Calculated properties

Task: estimate the r²SCAN+rVV10 result for Rb3La2NpTe6 (space group C2/m).
Answer: m*_DOS (electrons) 1.0 m0, effective DOS N_c (T = 300 K) 2.5e+19 cm^-3, energy of the next same-spin conduction band above the lowest conduction band 0.09 eV, spin splitting between the conduction band edges 0.13 eV, m_h 1.6 m0 and hole DOS effective mass 0.92 m0